Simulation summary

## V4WAl [Cmmm]
r²SCAN results
free-carrier plasma frequency: 2.51 eV
root-mean-square Fermi velocity: 1.91 ×10⁵ m/s
λ × ρ0: 16.6 ×10⁻¹⁶ Ω m²
minimum unscreened plasma frequency: 2.22 eV
ħω_p (max): 2.97 eV
figure of merit ρλ along the optimal transport axis: 13.2 ×10⁻¹⁶ Ω m²

## WHoO4Cl [C2/m, #12]
HSE results
remark: 4f levels left out
theoretical direct band gap: 4.85 eV
theoretical band gap with SOC: 4.42 eV
theoretical minimum vertical band gap in the presence of SOC: 4.79 eV

## intermetallic ZrTi5Al3 [P63/mcm, #193]
r²SCAN results
DOS(EF): 1.02 per eV per atom

## C28H46Ni [P-1, #2]
r2SCAN+rVV10 results
density of states effective mass for electrons: 9.5 m_0
effective density of states at the conduction band edge at 300 K: 7.3e+20 per cm³
energy separation to the next conduction band of the same spin: 0.00 eV
energy offset to the CBM of the other spin channel: 1.56 eV
valence-band hole effective mass: 14 m_0
valence-band density-of-states effective mass: 6.4 m_0

## Ba3LaPt2O9 (barium lanthanum platinum oxide) [C2/c, #15]
r²SCAN results
electric field gradient (EFG) Vzz at lanthanum nuclei: -3.66 ×10²¹ V/m²
asymmetry parameter of the electric field gradient at La: 0.66
magnitude of CQ(La): 18.2 MHz
La NQR frequency ν_NQR (highest line): 3.73 MHz

## intermetallic Nb8Rh [I4/mmm, #139]
r²SCAN results
remark: metallic, and in good metals electrons carry most of the heat
K/μ: 3.48
compressional wave velocity: 5.44 km s⁻¹
shear sound velocity: 2.48 km s⁻¹
average acoustic velocity: 2.80 km s⁻¹
TD: 321 K
κph,min: 0.86 W/(m K)

## C16H18NO3P [P-1, #2]
r2SCAN+rVV10 results
formation energy: -0.27 eV atom⁻¹

## LiAg2BF6 [P1, #1]
r²SCAN results
hull distance: 55 meV atom⁻¹
cohesive energy per atom: 4.20 eV atom⁻¹
ρ_calc: 4.55 g/cm³

## C6H16ClN [P31c, #159]
r2SCAN+rVV10 results
per-atom electron population of the occupied Cl(3p) states: 5.7
barycentre of the filled part of the Cl 3p band referenced to the valence band edge Ev: -0.28 eV

## CuPt-ordered Ga0.5Al0.5As [R3m, #160]
GW (G0W0 from r2SCAN) results
theoretical bandgap: 1.92 eV

## Ni2Ir2Cu [P-1]
r²SCAN results
ρλ along the worst axis: 21.3 ×10⁻¹⁶ Ω m²

## Cs2KGaH6 (cesium potassium gallium hydride) [Fm-3m, #225]
r²SCAN results
formation energy: -0.23 eV atom⁻¹